Calculated properties

[r2SCAN+U] CoMgNa2F7 in #74: formation enthalpy = -3.0 eV per atom
[r2SCAN] FeCo5 in C2/m: formation enthalpy = 0.0 eV per atom
[r2SCAN] ZnAgSr in #187: formation enthalpy = -0.3 eV per atom
[r2SCAN+rVV10] Na2KSbCl6 in #146: formation enthalpy = -1.7 eV per atom
[r2SCAN] SrPt3Ge2 in P63/mmc: formation enthalpy = -0.7 eV per atom
[r2SCAN] Cu2Ag3Zn4 in C2/m: formation enthalpy = 0.0 eV per atom
[r2SCAN+U] FeCo3Li3O8 in #12: formation enthalpy = -1.6 eV per atom
[r2SCAN] scheelite-type W2LaNaO8 in #82: formation enthalpy = -2.8 eV per atom